DFT results

tetragonal WRu2Ni (P4/mmm) was studied in SOGGA, where its mean density of states in a window of roughly ±0.2 eV centred on E_F equals 0.588 states/eV per atom and its ⟨v_F⟩ equals 4.557 10⁵ m/s.